amorphous As22In17S51Se10 by r2SCAN+rVV10 (remark: a learned potential made the glass) -> gravimetric density 3.903 g/cm3, Young's modulus 24.5 GPa, average atomic coordination 3.04, mean nearest-neighbour bond distance 2.471 angstrom, ΔE_f -0.278 eV/atom
Co85Fe5B10 metallic glass by r²SCAN (remark: a learned potential made the glass) -> gravimetric density 8.591 g/cm3, average atomic coordination 12.3, mean nearest-neighbour bond distance 2.454 angstrom, ΔE_f 0.0720 eV/atom
a-Al0.54La0.25Y0.13Hf0.08O0.786N0.503 by r2SCAN+rVV10 (remark: a learned potential made the glass) -> gravimetric density 5.017 g/cm3, Young's modulus 118 GPa, average number of nearest neighbors per cation 5.03, mean nearest-neighbour bond distance 2.158 angstrom, ΔE_f -2.66 eV/atom
a-Ga8Ge30S62 by a learned potential -> specific mass 3.037 g/cm3, atomic number density 38.71 atoms/nm³, average coordination number Z 2.785
a-Sb5Te45Se50 by r2SCAN+rVV10 (remark: a learned potential made the glass) -> gravimetric density 5.202 g/cm3, Young's modulus 17.1 GPa, average atomic coordination 2.25, mean nearest-neighbour bond distance 2.631 angstrom, ΔE_f 0.0753 eV/atom
a-Si0.56Ca0.32Ba0.12O0.685N0.583 by r2SCAN+rVV10 (remark: a learned potential made the glass) -> gravimetric density 3.365 g/cm3, Young's modulus 96.7 GPa, average number of nearest neighbors per cation 5.04, mean nearest-neighbour bond distance 2.187 angstrom, ΔE_f -2.27 eV/atom
a-(Ta2O5)0.19(TiO2)0.083(TeO2)0.726 by r2SCAN+rVV10 (remark: a learned potential made the glass) -> gravimetric density 5.992 g/cm3, Young's modulus 57.5 GPa, average number of nearest neighbors per cation 4.64, mean nearest-neighbour bond distance 1.953 angstrom, ΔE_f -1.92 eV/atom
a-Ge50Sb6Te44 by r2SCAN+rVV10 (remark: a learned potential made the glass) -> gravimetric density 5.469 g/cm3, Young's modulus 30.7 GPa, average atomic coordination 3.10, mean nearest-neighbour bond distance 2.667 angstrom, ΔE_f 0.0818 eV/atom